1. SnGe2Te3 (space group P4/mmm), at 6 GPa: r2SCAN mean atomic volume 25.9 Å³/atom